Crystal  Symmetry  Functional  Formation energy per atom [eV per atom]
Ag2AsSe3  Imm2, #44  r2SCAN+rVV10  -0.08
Bi10Ba11  Immm, #71  r2SCAN+rVV10  -1.14